OFR2 gives AuFe (R-3m) (FM ordering) a magnetic moment per atom of 1.46 μ_B/atom.

DFT-LDA gives BiCrS2 (C2/m) a magnetic moment per atom of 0.00 μ_B/atom.

TASK gives CrIr2Ni (I-4m2) a magnetic moment per atom of 0.00 μ_B/atom.

DFT (PBEsol) gives EuCa2Ga4 (Immm) a magnetic moment per atom of 1.00 μ_B/atom.

HSE06 hybrid DFT gives half-Heusler BiNiEr a magnetic moment per atom of 1.00 μ_B/atom.

HSE06 hybrid DFT gives NiCo3Ru3 (I4mm) (-4.5% (001) biaxial strain) (remark: doubtful: the cells may be in different spin or electronic states, so their differences needn't come from the stated change) a magnetic moment per atom of 1.21 μ_B/atom.

HSE06 hybrid DFT gives PbCoZrLi (P42/mmc) a magnetic moment per atom of 0.23 μ_B/atom.

DFT (PBEsol) predicts that Sc2TaMn3 (P4/mmm) (remark: doubtful) has a magnetic moment per atom of 0.56 μ_B/atom.

TPSS gives Fe5Ta4Ge (P4/mmm) a magnetic moment per atom of 0.41 μ_B/atom.

DFT (PBEsol) predicts that Mn4TiSc (P4/mmm) has a magnetic moment per atom of 0.24 μ_B/atom.

DFT-LDA predicts that In2NiIr2CrTi2 (P-4m2) has a magnetic moment per atom of 0.12 μ_B/atom.

r2SCAN meta-GGA gives Sc3NbMn4 (Pmmm) a magnetic moment per atom of 1.10 μ_B/atom.